At the GGA-PBEsol level, Al at the Σ9 (221)[1-10] symmetric tilt boundary in face-centred cubic Cu (1.3 solute atoms per nm²) (remark: the same calculation in r2SCAN missed its lab check; the solute's site lies off the boundary plane) shows a segregation energy from its most stable site in bulk Cu (negative if bound) (most stable site) of -0.05 eV.